DFT results

- ferroelectric orthorhombic HfO2, Al_Hf–H_i pair, charge +1, spin 1/2, about C1 symmetry, nucleus: O with 3 Hf at 2.08 to 2.20 Å and 1 O at 2.29 Å, 2.29 Å from the atom with the most spin: DD-PBE0 on HSE06 geometries (remark: a lower, rearranged state exists; the electron may be partly the host's own) isotropic ¹⁷O HFCC -48.8 MHz, ¹⁷O anisotropic hfi parameter (A∥ − a)/2 -53.8 MHz, ¹⁷O NQCC -4.29 MHz, integrated spin magnetization in the atom's Voronoi volume 0.327 electrons
- monoclinic ZrO2 in P21/c, Ge on Zr's site next to N on O's site, charge 0, spin 1/2, on the O site with 3 Zr at a mean 2.09 Å, about C1 symmetry, nucleus: O with 1 Ge at 1.86 Å and 2 Zr at 2.07 to 2.18 Å, 2.73 Å from the atom with the most spin: DD-PBE0 on HSE06 geometries (remark: this charge is never the stable one) isotropic ¹⁷O HFCC -5.65 MHz, ¹⁷O anisotropic hfi parameter (A∥ − a)/2 -3.17 MHz, ¹⁷O NQCC -3.98 MHz, integrated spin magnetization in the atom's Voronoi volume 0.016 electrons